Computed values

compound; space group; system; method; remark; result
TaW2Mo2; I4/mmm, tetragonal; -; DFT (r2SCAN); -; density of states within about 0.2 eV of the Fermi energy 0.332 states/eV per atom
L12 NiPt3; Pm-3m; -; DFT (r2SCAN); -; "density of states within about 0.2 eV of the Fermi energy 1.347 states/eV per atom; average Fermi velocity 3.418 10⁵ m/s; spin polarisation of the electronic states near the Fermi level -40.47 %; largest local spin magnetic moment μ_spin 1.042 μB"
TiTaSi2; P-6m2, hexagonal; -; WC; -; "density of states within about 0.2 eV of the Fermi energy 0.417 states/eV per atom; average Fermi velocity 6.590 10⁵ m/s"
PdAu; R-3m, rhombohedral; +1.5% biaxial strain in the (0001) plane; BLYP; -; "density of states within about 0.2 eV of the Fermi energy 0.679 states/eV per atom; average Fermi velocity 4.663 10⁵ m/s; energy difference ΔE with respect to the unstrained lattice 3.465 meV atom⁻¹; avg. in-plane stress (+ = tension) 1.943 GPa"
Fe3Pt2Ni3; P4mm, tetragonal; -4.5% uniaxial strain along [110]; DFT-PBEsol; -; "density of states within about 0.2 eV of the Fermi energy 0.891 states/eV per atom; spin polarisation of the electronic states near the Fermi level -38.10 %; largest local spin magnetic moment μ_spin 2.757 μB; energy difference ΔE with respect to the unstrained lattice 26.79 meV atom⁻¹; stress along the uniaxial loading direction (positive for tension) -16.50 GPa"
Fe6PtAu; P4/mmm, tetragonal; -; DFT-PBE; -; "density of states within about 0.2 eV of the Fermi energy 0.964 states/eV per atom; spin polarisation of the electronic states near the Fermi level -67.90 %; largest local spin magnetic moment μ_spin 2.708 μB"
Nb6BiSb; Pm-3, cubic; -0.5% biaxial strain in the (001) plane; DFT-PBEsol; doubtful; density of states within about 0.2 eV of the Fermi energy 0.443 states/eV per atom
rock salt lanthanum monoselenide; -; -; DFT-PBE; -; "density of states within about 0.2 eV of the Fermi energy 0.634 states/eV per atom; average Fermi velocity 6.517 10⁵ m/s"
W2CoNi; Pmmm; on the lattice of W2PtNi; DFT-PBEsol; -; "density of states within about 0.2 eV of the Fermi energy 0.843 states/eV per atom; average Fermi velocity 3.492 10⁵ m/s"
CdBi5; P-62m, hexagonal; at 6 GPa; DFT-PBE; doubtful; density of states within about 0.2 eV of the Fermi energy 0.547 states/eV per atom
L12 Fe3Pt; -; -; DFT-PBE; -; "density of states within about 0.2 eV of the Fermi energy 1.122 states/eV per atom; average Fermi velocity 3.090 10⁵ m/s; spin polarisation of the electronic states near the Fermi level -60.99 %; G_Hill 29.36 GPa; isotropic Young's modulus in the Voigt–Reuss–Hill (VRH) scheme 83.40 GPa; C11 185.2 GPa"
tellurium; Pm-3m, cubic; -1.5% biaxial strain in the (110) plane; DFT-PBE; -; "density of states within about 0.2 eV of the Fermi energy 0.574 states/eV per atom; avg. in-plane stress (+ = tension) -1.067 GPa"